Simulation summary

Compound  Space group  Method  Result
monoclinic AsLa3OSb  No. 11  r²SCAN+rVV10  resistivity–mean free path product along the worst axis 69.4 ×10⁻¹⁶ Ω m²; charge-current spin polarization Pj -2 %
tetragonal Ca2OSe  No. 129  DFT (r2SCAN)  hole eff. mass (ab plane) 4.6 m₀; hole effective mass along c 0.40 m₀
Pt8Au  Immm  DFT (r2SCAN)  average imaginary part of the interband relative permittivity (800–2500 nm) 54
rhombohedral MoO6Sc2V  No. 146  r²SCAN+U shifted to the HSE06 gap  n(0) 2.19; ε∞ 4.82; refractive index at 589 nm 2.28; long-wavelength birefringence 0.038; optical birefringence at 589 nm 0.047; direct optical absorption onset E_onset at 1 μm⁻¹ 2.59 eV
cubic CuLaNiY  No. 216  DFT (r2SCAN)  average La Bader charge 1.16 e; average Y Bader charge 1.50 e; average Ni Bader charge -1.45 e; average Cu Bader charge -1.21 e
CoFeTa4O12  Cmmm  r²SCAN+U  second-order elastic constant C44 83.9 GPa; second-order elastic constant C55 79.1 GPa; second-order elastic constant C66 45.6 GPa
tetragonal Cl12GeRb4Rh  No. 123  r²SCAN+rVV10  maximum spin moment within an atomic sphere 0.61 Bohr magnetons
CH6Cl3HgN  P32  r²SCAN+rVV10  per-atom electron population of the occupied C(2p) states 3.2; C 2p-band center vs. VBM (occupied states) -4.42 eV; per-atom electron population of the occupied Cl(3p) states 5.6; Cl 3p-band center vs. VBM (occupied states) -1.38 eV